- amorphous multicomponent oxide with In, Ga and Zn cations in a mole ratio of 1:3:6, In atom (bonded to 5 O at 2.08 to 2.36 Å), no defects, quench #6: LAK on r2SCAN geometries (remark: such values missed their lab check, which had only other elements; a learned potential made the glass) quadrupole coupling C_Q of ¹¹⁵In 281 MHz
- NH2- and NH-covered beta-phase Si3N4(10-10) (4.5 and 4.5 per nm², respectively), surface N atom (bonded to 2 H and Si, and to Ga of the adsorbate; donating 2 H bonds to N; 0.1 Å above the adsorbate-free surface's top heavy atom) beside intact adsorbed GaMe3, surface concentration Γ = 0.76 nm⁻²: r2SCAN ΔSCF on r2SCAN+rVV10 geometries (remark: its lab check passed, but had no case like this) core-level N 1s binding energy (from the vacuum level of the adsorbate-free surface, calibrated to one measured line) 402.56 eV, core-level N 1s binding-energy shift (relative to the substrate's own line) 1.22 eV, initial-state part of the N 1s shift (relative to the substrate's own line) 0.70 eV, final-state (screening) part of the N 1s shift (relative to the substrate's own line) 0.52 eV
- solid La(thd)3(bipy), molecular crystal, space group P-1, 2 formula units per primitive cell, hypothetical packing copied from the Dy analogue: r2SCAN+rVV10//rev-vdW-DF2 (remark: the same calculation in rev-vdW-DF2 missed its lab check on differences between like compounds; melting and decomposition are ignored; a very soft mode may overstate the entropy and pressure) log10 of the vapor pressure in Pa (25 °C) -14.6, log10 of the vapor pressure in Pa (175 °C) -1.8, log10 of the vapor pressure in Pa (225 °C) 0.8, log10 of the vapor pressure in Pa (275 °C) 2.9, sublimation temperature at a vapor pressure of 1 Torr 529 K
- hydroxylated (1-102) surface of α-Al2O3 at OH coverages of 4.1 nm⁻² (terminal) and 4.1 nm⁻² (bridging), band of the bend of OH bonded to three Al (the 3rd highest in wavenumber of 4 such; one mode per cell) at the reacting site after the step O-H* + SiMe3(NMe2) → O-SiMe3* + HNMe2, cell area 1.2 nm²: r2SCAN+rVV10 (remark: such values missed their lab check in r2SCAN+rVV10; the product may have lower forms) harmonic wavenumber 1112 cm-1, harmonic wavenumber with D in place of H 801 cm-1
- polar orthorhombic (Pca21) Hf0.5Zr0.5O2 with uncompensated vacancies on 1.56% of the O sites, (111) film at 0% biaxial strain, one quasi-random Hf16Zr16O63 cell, uniform polarization reversal through the tetragonal structure: PBEsol (remark: not checked against measurements) switching barrier 58.8 meV per formula unit, energy of the reversed state relative to the start, with the dopants left in place -0.3 meV per formula unit, spontaneous polarization (half the charge switched along c) 55.3 μC/cm²
- bilayer of GaSe-type Ga2SSe (Se-Ga-Ga-S from the bottom) on HfS2 sliding from AbC AbbA to AbC BccB stacking, atomic planes listed from the bottom, A/B/C for anions, layers strained to share one in-plane unit cell: r2SCAN+rVV10 (remark: not checked against measurements) lattice constant 3.646 Å, biaxial strain of the HfS2 layer 0.52 %, biaxial strain of the GaSe-type Ga2SSe (Se-Ga-Ga-S from the bottom) layer -0.50 %, magnitude of the electrostatic potential step across a lone GaSe-type Ga2SSe layer on this lattice 0.215 V, change in the electrostatic potential step (vacuum above minus below) -18.9 mV, switchable 2D polarization (half the magnitude of the change in the vertical dipole per area) 0.084 pC/m
- wurtzite aluminum nitride [P63mc, hexagonal], point defect Tc_Al, charge -1, spin 5/2, about C3v symmetry, nucleus: Al with 4 N at 1.89 Å, 5.05 Å from the atom with the most spin: HSE06 quadrupole coupling eQVzz/h of ²⁷Al 0.75 MHz, field-gradient asymmetry η 0.00, net spin on the atom (in its Voronoi cell) 0.005 electrons, net s spin on the atom (in its PAW sphere) 0.002 electrons, net p spin on the atom (in its PAW sphere) 0.002 electrons
- N on O's site with added H near the interface of amorphous SiO2 on amorphous InGaZnO4, 1.3 Å into the amorphous InGaZnO4 from interface 1: HISS (remark: one site in one model; includes a wider rearrangement of the stack; the passivant doesn't stay bonded at the defect; an unsure charge correction; not checked against measurements) binding energy (positive if bound) relative to a free H atom (charge +3 before and after) 3.65 eV
- 2H-WS2 [P63/mmc], C on W's site, in the growth that favours it most, with chemical potentials relative to the elements of 0 eV for C and -2.74 eV for W: r2SCAN+rVV10 with HSE06 band edges (remark: an unsure finite-size correction; not checked against measurements) formation energy with Fermi level at valence band top (charge -3) 8.82 eV
- interstitial H near the interface of HfO2 on Ge(001), 2.3 Å into the Ge from interface 2, the lower (001) face of Ge against HfO2, bonded to 2 Ge at charge +1, bonded to 1 Ge at charge -1: TASK (remark: one site in one model; its depth differs with its charge; the same calculation in HSE06 missed its lab check) effective correlation energy U (charge 0) -1.86 eV
- P63mc GaN containing 1.2×10²¹ cm⁻³ of Al_Ga substitutional defects (2.78% of Ga sites), neutral dopants in a periodic supercell, undoped r2SCAN lattice parameters, without SOC: r²SCAN (remark: the same calculation in HSE06 missed its lab check) calculated change in the band gap on doping (between the host-like band edges) 0.046 eV
- the reaction Ru(EtCp)(dmpd)* → Ru(CH3C(CH2)CHC(CH2)CH2)(EtCp)* + H* on Ru(10-15) precovered with 11.8 H per nm², 1.69 nm² cell, dmpd: 2,4-dimethylpentadienyl: RPBE//rev-vdW-DF2 energy of the transition state relative to the gas-phase reactant 1.06 eV